First-principles data

Ca4P2Te in I-42d
functional: diffusion Monte Carlo on cohesion (with LDA's fixed nodes)
DMC atomization energy per atom: 3.79 eV atom⁻¹

Rb2SCl4 in I4/mmm
functional: diffusion Monte Carlo on cohesion (with LDA's fixed nodes)
DMC atomization energy per atom: 2.70 eV atom⁻¹

aluminium orthophosphate in P2_1
functional: diffusion Monte Carlo on cohesion (with LDA's fixed nodes)
DMC atomization energy per atom: 5.90 eV atom⁻¹

SiI3 in R-3
functional: diffusion Monte Carlo on cohesion (with LDA's fixed nodes)
DMC atomization energy per atom: 2.61 eV atom⁻¹

strontium hydride iodide in P4/nmm
functional: diffusion Monte Carlo on cohesion (with LDA's fixed nodes)
DMC atomization energy per atom: 3.21 eV atom⁻¹

CsSrBr3 in Pnma
functional: diffusion Monte Carlo on cohesion (with LDA's fixed nodes)
DMC atomization energy per atom: 3.68 eV atom⁻¹

Sr2SeI2 in R-3m
functional: diffusion Monte Carlo on cohesion (with LDA's fixed nodes)
DMC atomization energy per atom: 3.87 eV atom⁻¹

Be4AlC2N in P6_3mc
functional: diffusion Monte Carlo on cohesion (with LDA's fixed nodes)
DMC atomization energy per atom: 5.17 eV atom⁻¹

silicon(IV) sulfide in P2_1/c
functional: diffusion Monte Carlo on cohesion (with LDA's fixed nodes)
DMC atomization energy per atom: 4.29 eV atom⁻¹
experimental value: SiS2 (Ibam): cohesive energy 4.21 eV per atom (heats of formation)

AlSi5B23 in Cm
functional: diffusion Monte Carlo on cohesion (with LDA's fixed nodes)
DMC atomization energy per atom: 5.70 eV atom⁻¹

C9S in C2/m
functional: diffusion Monte Carlo on cohesion (with LDA's fixed nodes)
DMC atomization energy per atom: 7.02 eV atom⁻¹

SiBAsO6 in P1
functional: diffusion Monte Carlo on cohesion (with LDA's fixed nodes)
DMC atomization energy per atom: 5.65 eV atom⁻¹

SrSiAs2 in I-42d
functional: diffusion Monte Carlo on cohesion (with LDA's fixed nodes)
DMC atomization energy per atom: 3.74 eV atom⁻¹

tetraboron carbide in Cm
functional: diffusion Monte Carlo on cohesion (with LDA's fixed nodes)
DMC atomization energy per atom: 6.48 eV atom⁻¹
experimental value: B4C (R-3m): cohesive energy 6.26 eV per atom

BeSeO4 in I-4
functional: diffusion Monte Carlo on cohesion (with LDA's fixed nodes)
DMC atomization energy per atom: 4.31 eV atom⁻¹

B8 beryllium selenide
functional: diffusion Monte Carlo on cohesion (with LDA's fixed nodes)
DMC atomization energy per atom: 3.36 eV atom⁻¹
experimental value: BeSe (F-43m): cohesive energy 725 kJ/mol, or 3.76 eV per atom (heats of formation)

anti-Ruddlesden-Popper Ca4Sb2O in I4/mmm
functional: diffusion Monte Carlo on cohesion (with LDA's fixed nodes)
DMC atomization energy per atom: 4.01 eV atom⁻¹

cubic dicalcium silicide
functional: diffusion Monte Carlo on cohesion (with LDA's fixed nodes)
DMC atomization energy per atom: 3.23 eV atom⁻¹

Mg3SeS2 in Cc
functional: diffusion Monte Carlo on cohesion (with LDA's fixed nodes)
DMC atomization energy per atom: 3.81 eV atom⁻¹

BeB12N2 in R-3m
functional: diffusion Monte Carlo on cohesion (with LDA's fixed nodes)
DMC atomization energy per atom: 6.18 eV atom⁻¹

C5A3 in Cmc2_1
functional: diffusion Monte Carlo on cohesion (with LDA's fixed nodes)
DMC atomization energy per atom: 6.14 eV atom⁻¹

SiB2CS2 in R3m
functional: diffusion Monte Carlo on cohesion (with LDA's fixed nodes)
DMC atomization energy per atom: 5.46 eV atom⁻¹

C3HBN in P-3m1
functional: diffusion Monte Carlo on cohesion (with LDA's fixed nodes)
DMC atomization energy per atom: 6.57 eV atom⁻¹

chair graphane (CH)
functional: diffusion Monte Carlo on cohesion (with LDA's fixed nodes)
DMC atomization energy per atom: 5.15 eV atom⁻¹